DFT results

a-HfO₂ slab with 6.7 surface OH per nm², Hf(NO3)4 adsorbed on a full inhibitor layer of (dimethylamino)trimethylsilane (bound by SiMe3(NMe2) + H* → SiC3H9* + C2H7N; 2.5 per nm²), slab cell with a surface area of 1.19 nm² by r2SCAN+rVV10 (remark: not checked against measurements; it binds more strongly between the inhibitors; one patch of a glass that a learned potential made) → adsorption energy of the intact molecule, negative when bound -0.67 eV